First-principles data

second transition state in the aqueous oxidation of the Si-H bond of Si(SiH3)(OH)2-H (a cluster model of silicon) by H2O2 with HCl, 3 further explicit waters, etchant at 1 mol/L, its parts already together, multistep oxidation; at this point: H-O forms, Si-H breaks, O-O breaks and 2 H transfers
functional: ωB97M-V/SMD//B3LYP-D4
Si-H Wiberg bond order (bond to the leaving group): 0.63
intrinsic atomic orbital charge on the central Si: 1.26 e
intrinsic atomic orbital charge on the leaving H: -0.20 e

second transition state in the aqueous cleavage of the Si-H bond of Si(SiH3)3-H (a cluster model of silicon) by F⁻, 4 further explicit waters, etchant at 1 mol/L, associative path; at this point: Si-H breaks and H transfer
functional: ωB97M-V/SMD//B3LYP-D4
Si-H Wiberg bond order (bond to the leaving group): 0.08
intrinsic atomic orbital charge on the central Si: 0.48 e
intrinsic atomic orbital charge on the leaving H: -0.17 e

intermediate in the aqueous oxidation of the Si-H bond of SiH2(GeH3)-H (a cluster model of SiGe) by H2O2 with F⁻, 3 further explicit waters, etchant at 1 mol/L, its parts already together, multistep oxidation; at this point: adduct
functional: ωB97M-V/SMD//B3LYP-D4
Si-H Wiberg bond order (bond to the leaving group): 0.90
intrinsic atomic orbital charge on the central Si: 0.67 e
intrinsic atomic orbital charge on the leaving H: -0.19 e
Si-O Wiberg bond order (new bond): 0.36

second intermediate in the aqueous oxidation of the Si-H bond of SiF3-H by ClO⁻, 3 further explicit waters, etchant at 1 mol/L, multistep oxidation; at this point: adduct
functional: ωB97M-V/SMD//B3LYP-D4
Si-H Wiberg bond order (bond to the leaving group): 0.78
intrinsic atomic orbital charge on the central Si: 1.71 e
intrinsic atomic orbital charge on the leaving H: -0.30 e